Calculations on the (11-20) surface of SnGe4S3Te2 in R3m (4.0 Å film) with DFT-PBEsol yield an electron affinity of 3.89 eV.